Calculated properties

Cd₄CuPd₅ (P4/mmm)
functional: DFT (r2SCAN)
remark: doubtful
DOS within ~0.2 eV of EF: 0.268 states/eV per atom

CuNi₄Ti (F-43m), at p = 10 GPa
functional: DFT-PBEsol
DOS within ~0.2 eV of EF: 0.610 states/eV per atom

tetragonal O₃RuSr (I4/mcm), +1.2% (100) biaxial strain
functional: DFT (r2SCAN)
DOS within ~0.2 eV of EF: 0.263 states/eV per atom
spin polarisation of the electronic states near the Fermi level: -79.62 %
highest spin magnetic moment among all atomic sites: 1.453 μB
E_strained − E_unstrained: 3.011 meV/atom
mean biaxial stress (tension positive): 3.595 GPa
measured: unstrained O3RuSr (perovskite, Pnma): ordered moment = 1.4 μB (for Ru, neutron diffraction)

AuMnS₂ (C2/c)
functional: DFT-PBEsol
DOS within ~0.2 eV of EF: 0.427 states/eV per atom
spin polarisation of the electronic states near the Fermi level: -37.72 %
highest spin magnetic moment among all atomic sites: 2.102 μB

AsGa₂In₂Sb₃ (R3m)
functional: DFT (LDA)
DOS within ~0.2 eV of EF: 0.079 states/eV per atom

Ni7Cu2 (C2/m), on the lattice of Pd7Cu2
functional: DFT (r2SCAN)
DOS within ~0.2 eV of EF: 1.067 states/eV per atom
spin polarisation of the electronic states near the Fermi level: -69.14 %
highest spin magnetic moment among all atomic sites: 0.914 μB

Ag₈Ni (I4/mmm), +3% (001) biaxial strain
functional: DFT (r2SCAN)
remark: doubtful
DOS within ~0.2 eV of EF: 0.323 states/eV per atom

Cr3W2 (C2/m)
functional: DFT (r2SCAN)
DOS within ~0.2 eV of EF: 0.583 states/eV per atom
modulus of rigidity (Hill average): 133.5 GPa
isotropic Young's modulus in the Voigt–Reuss–Hill (VRH) scheme: 346.6 GPa
Poisson's ratio νH in the Hill approximation: 0.298
isotropic aggregate VP: 5.964 km/s
aggregate shear-wave velocity VS: 3.198 km/s

Cu₇Pd₃ (C2/m), +1.2% [001] uniaxial strain
functional: DFT (r2SCAN)
DOS within ~0.2 eV of EF: 0.303 states/eV per atom
E_strained − E_unstrained: 0.955 meV/atom
stress along the uniaxial loading direction (positive for tension): 1.887 GPa

Re₂S₄Se₂W (P-6m2)
functional: rev-vdW-DF2
DOS within ~0.2 eV of EF: 0.657 states/eV per atom

NbZnGa (P63/mmc)
functional: DFT (LDA)
DOS within ~0.2 eV of EF: 0.796 states/eV per atom

Cr₂Ga₅Ti (I4/mmm)
functional: DFT-PBEsol
remark: not the ground state
DOS within ~0.2 eV of EF: 0.799 states/eV per atom
spin polarisation of the electronic states near the Fermi level: 51.90 %
highest spin magnetic moment among all atomic sites: 1.583 μB

RuNiPtGa (F-43m), on the lattice of RuNiPtAl
functional: optB88-vdW+SOC
DOS within ~0.2 eV of EF: 1.414 states/eV per atom
highest spin magnetic moment among all atomic sites: 0.001 μB

HfRu₂Ti₂V₂Zr (P-4m2), lattice parameters set to HfZrTi₂Mn₂Ru₂ values
functional: DFT-PBEsol
DOS within ~0.2 eV of EF: 1.260 states/eV per atom
spin polarisation of the electronic states near the Fermi level: -21.91 %
modulus of rigidity (Hill average): 72.07 GPa
isotropic Young's modulus in the Voigt–Reuss–Hill (VRH) scheme: 192.0 GPa
C11: 282.8 GPa
C12: 155.2 GPa

AgCu₂Sn₄ (C2/m), lattice parameters set to NiCu₂Sn₄ values
functional: DFT (r2SCAN)
DOS within ~0.2 eV of EF: 0.334 states/eV per atom
modulus of rigidity (Hill average): 28.95 GPa
isotropic Young's modulus in the Voigt–Reuss–Hill (VRH) scheme: 80.54 GPa
Poisson's ratio νH in the Hill approximation: 0.391
isotropic aggregate VP: 4.267 km/s
aggregate shear-wave velocity VS: 1.804 km/s

AlC₂V₄Zn (P-6m2)
functional: DFT (r2SCAN)
DOS within ~0.2 eV of EF: 0.596 states/eV per atom

Co₄IrZr (F-43m), [001] axis strained by +1.5%, remaining dimensions unchanged
functional: DFT-PBEsol
DOS within ~0.2 eV of EF: 1.275 states/eV per atom
spin polarisation of the electronic states near the Fermi level: -64.64 %
highest spin magnetic moment among all atomic sites: 1.463 μB
E_MAE (easy axis > 0): 0.077 meV/atom
magnetocrystalline anisotropy energy density (positive for an easy axis): 0.979 MJ/m³
orbital moment m_orb of the most strongly magnetic element: 0.060 μB

Mn2FeSi (P4/mmm)
functional: rMS-RPBEl
DOS within ~0.2 eV of EF: 0.441 states/eV per atom
mean carrier speed at the Fermi energy: 2.521 10⁵ m/s
spin polarisation of the electronic states near the Fermi level: -18.56 %
highest spin magnetic moment among all atomic sites: 2.171 μB

KFeTa2O6 (Fm-3m)
functional: DFT (r2SCAN)
remark: not the ground state; doubtful: the run may have ended in a false, metastable or unconverged electronic or spin state
DOS within ~0.2 eV of EF: 0.655 states/eV per atom
spin polarisation of the electronic states near the Fermi level: -74.60 %
highest spin magnetic moment among all atomic sites: 3.284 μB

Al₃EuMg (I-4m2)
functional: hybrid DFT (HSE06)
DOS within ~0.2 eV of EF: 0.217 states/eV per atom
spin polarisation of the electronic states near the Fermi level: -6.55 %
modulus of rigidity (Hill average): 40.92 GPa
isotropic Young's modulus in the Voigt–Reuss–Hill (VRH) scheme: 96.97 GPa
C11: 87.40 GPa
C12: 30.90 GPa

Ti7Mo (P4/mmm)
functional: DFT-PBEsol
DOS within ~0.2 eV of EF: 1.869 states/eV per atom

AuGa₆La (P4/mmm)
functional: DFT (r2SCAN)
DOS within ~0.2 eV of EF: 0.254 states/eV per atom

O₂W (Fm-3m)
functional: WC
DOS within ~0.2 eV of EF: 1.437 states/eV per atom
mean carrier speed at the Fermi energy: 2.123 10⁵ m/s
E − E_rutile: 461.6 meV/atom

ScNiCr2O6 (R3)
functional: DFT (LDA)
remark: not the ground state
DOS within ~0.2 eV of EF: 0.572 states/eV per atom
spin polarisation of the electronic states near the Fermi level: 96.76 %
highest spin magnetic moment among all atomic sites: 2.441 μB

Ce2AsCl2I (P4mm)
functional: DFT (LDA)
DOS within ~0.2 eV of EF: 3.688 states/eV per atom
spin polarisation of the electronic states near the Fermi level: 96.56 %
highest spin magnetic moment among all atomic sites: 0.971 μB

AgBa₂Pd₃Zn₄ (C222)
functional: hybrid DFT (HSE06)
DOS within ~0.2 eV of EF: 0.424 states/eV per atom

AuCu4Mg3Zn (Fmm2)
functional: hybrid DFT (HSE06)
DOS within ~0.2 eV of EF: 0.242 states/eV per atom

B₄Cr₂Ta (Immm)
functional: DFT (LDA)
DOS within ~0.2 eV of EF: 0.688 states/eV per atom

CSnV₂ (Ama2)
functional: hybrid DFT (HSE06)
DOS within ~0.2 eV of EF: 0.390 states/eV per atom

CHg₂LaOs₂ (P4/mmm)
functional: OFR2
DOS within ~0.2 eV of EF: 0.664 states/eV per atom

Ce₃Co₂Zn₂ (C2/m)
functional: SOGGA
DOS within ~0.2 eV of EF: 1.634 states/eV per atom

MoTe₆V₂ (C2/m)
functional: hybrid DFT (HSE06)
remark: doubtful
DOS within ~0.2 eV of EF: 0.217 states/eV per atom